Computed values

Task: estimate the r²SCAN result for Ca2La3Pt2 (C2/m) (remark: metallic, and in good metals electrons carry most of the heat).
Answer: ratio of bulk modulus to shear modulus 1.88, vl 3.01 km s⁻¹, shear sound velocity 1.68 km s⁻¹, average elastic wave velocity vm 1.87 km s⁻¹, Debye temperature TD 176 K and amorphous limit of the lattice thermal conductivity 0.35 W/(m K)

Q: What does r²SCAN give for Mn2Ni3Pt2 (C2/m) (remark: metallic, and in good metals electrons carry most of the heat)?
A: The ratio of bulk modulus to shear modulus is 2.26, the vl is 4.79 km s⁻¹, the shear sound velocity is 2.53 km s⁻¹, the average elastic wave velocity vm is 2.83 km s⁻¹, the Debye temperature TD is 359 K and the amorphous limit of the lattice thermal conductivity is 1.0 W/(m K).

Q: What does r²SCAN give for In9Sr5 (R-3m) (remark: metallic, and in good metals electrons carry most of the heat)?
A: The ratio of bulk modulus to shear modulus is 1.77, the vl is 3.39 km s⁻¹, the shear sound velocity is 1.92 km s⁻¹, the average elastic wave velocity vm is 2.14 km s⁻¹, the Debye temperature TD is 204 K and the amorphous limit of the lattice thermal conductivity is 0.41 W/(m K).

Q: What does r²SCAN give for CuGa2Ir2MnV2 (P-4m2) (remark: metallic, and in good metals electrons carry most of the heat)?
A: The ratio of bulk modulus to shear modulus is 5.51, the vl is 4.66 km s⁻¹, the shear sound velocity is 1.78 km s⁻¹, the average elastic wave velocity vm is 2.02 km s⁻¹, the Debye temperature TD is 253 K and the amorphous limit of the lattice thermal conductivity is 0.81 W/(m K).